Compound, System, Theory, Remark, Intrinsic domain-wall motion barrier (no defect) for the same wall area [eV]
O-site vacancy at the (010)-plane 180° domain wall in Pca2₁ orthorhombic Hf0.5Zr0.5O2, "with the tetragonal pattern kept and the polar layers in register, cations ordered in planes that alternate along c, charge +1, defect at (0.25, 0.75, 0.25) of the non-polar parent's cell, 3-fold O site, one defect per 53 Å² of wall, wall moving with oxygen staying in its cation tetrahedron", LDA on r2SCAN+rVV10 geometries, not checked against measurements, 0.079
Ca in place of Hf at the 180° domain wall on (010) in polar orthorhombic (Pca21) Hf0.5Zr0.5O2, "with the tetragonal pattern reversed and the polar layers in register, which is locally Pbca, cations ordered in planes that alternate along c, charge -2, defect at (0, 0, 0) of the non-polar parent's cell, one defect per 53 Å² of wall, wall moving with oxygen crossing the cation plane", LDA on r2SCAN+rVV10 geometries, not checked against measurements, 0.766